Q: What does r²SCAN give for AlGa<sub>2</sub>ScO<sub>6</sub> in R3?
A: The computed electronic band gap is 4.36 eV.

Q: What does GGA-PBE give for Pb<sub>2</sub>P<sub>2</sub>O<sub>7</sub> in P2<sub>1</sub>/c (+3% biaxial strain parallel to (001)) (remark: doubtful)?
A: The harmonic average of the effective mass of holes over crystal directions is 1.396 m0.

Task: estimate the GGA-PBEsol result for ZrCdO<sub>3</sub> in R3c.
Answer: bulk modulus B<sub>0</sub> 177 GPa

Q: What does DFT-LDA give for Mo<sub>2</sub>W in P-3m1 (-0.5% biaxial strain parallel to (0001))?
A: The computed electronic band gap is 0.00 eV.

Q: What does optB88-vdW give for NbTaLi<sub>2</sub>O<sub>6</sub> in R3 (-3% [0001] uniaxial strain)?
A: The E<sub>strained</sub> − E<sub>unstrained</sub> is 6.173 meV per atom and the applied uniaxial stress (σ > 0 for tension) is -6.071 GPa.

Q: What does GGA-PBE give for Pb<sub>8</sub>S<sub>2</sub>Se<sub>3</sub>Te<sub>3</sub> in Pmm2?
A: The cell length a is 4.451 Å, the unit cell dimension b is 8.902 Å, the c is 12.92 Å, the ρ is 7.594 g/cm^3, the mean NN distance is 2.979 Å and the shortest Te–X distance (X in the first shell) is 3.098 Å.

Q: What does GGA-PBEsol give for RhNb in Pmma?
A: The enthalpy of formation is -0.40 eV per atom.

Q: What does GGA-PBE give for NiVSi in F-43m (+4.5% biaxial strain parallel to (111))?
A: The electronic DOS in a window of about ±0.2 eV centered on the Fermi energy is 1.303 states/eV per atom, the mean magnitude of the group velocity on the Fermi surface is 1.320 10⁵ m/s, the DOS spin polarization near E<sub>F</sub> is 85.38 % and the highest spin magnetic moment among all atomic sites is 0.846 μ_B.

Task: estimate the GW (G0W0@PBE) result for HfSnO<sub>4</sub> in Cmmm.
Answer: computed electronic band gap 4.03 eV

Task: estimate the r²SCAN result for BiIn<sub>2</sub>Ni<sub>6</sub>Sb in Pmm2.
Answer: electronic DOS in a window of about ±0.2 eV centered on the Fermi energy 0.550 states/eV per atom

Q: What does PET-MAD-S 1.6 (machine-learned potential) give for TaAlLiP<sub>3</sub> in Ama2?
A: The atomic volume is 20.0 Å³ per atom.

Task: estimate the r²SCAN result for Pd<sub>4</sub>GeHf in P-6m2.
Answer: electronic DOS in a window of about ±0.2 eV centered on the Fermi energy 0.546 states/eV per atom

Q: What does revPBE+D3(BJ) give for Ga<sub>3</sub>P<sub>2</sub>Sb in P3m1?
A: The enthalpy of formation is -0.20 eV per atom.

Q: What does EAM (force field) give for WNiCuAl in P4mm (remark: doubtful: it relaxed to a cell whose proportions differ from the given one's by over 8%)?
A: The second-order elastic constant C<sub>44</sub> is 75.39 GPa, the Hill-averaged Poisson ratio is 0.337, the isotropic aggregate V<sub>P</sub> is 4.437 km s⁻¹, the transverse wave speed c<sub>T</sub> in a polycrystalline solid is 2.198 km s⁻¹ and the Debye temperature Θ<sub>D</sub> from the average sound velocity is 305.1 K.

Task: estimate the GGA-PBE result for TlNi<sub>2</sub>Sb in Cmc2<sub>1</sub>.
Answer: atomic volume 17.4 Å³ per atom

Q: What does PBEsol+U give for NbInPb<sub>2</sub>O<sub>6</sub> in P4/mmm?
A: The computed electronic band gap is 0.92 eV.